Simulation summary

Calculations on B at the Σ13 (510)[001] symmetric tilt grain boundary in bcc W (1.3 solute atoms per nm²) with RPBE (remark: the same calculation in r2SCAN missed its lab check) yield a min. E$_{seg}$, E(most stable segregation site) − E(most stable site in bulk W) of -4.37 eV.